According to r²SCAN, a Zn atom (bonded to 4 O; 3.85 Å from the defect) at an O vacancy (charge +2; the missing O was bonded to 1 In and 2 Zn; nearest metals Zn at 2.6 Å, Zn at 2.7 Å, In at 3.1 Å, Zn at 3.5 Å and Ga at 3.6 Å) in melt-quenched amorphous InGaZnO4 (quench rate 270 K/ps) (remark: such values missed their lab check; a learned potential made the glass; includes a lasting rearrangement of the glass) has a quadrupole coupling C_Q of ⁶⁷Zn of 24.0 MHz and a field-gradient asymmetry η of 0.19.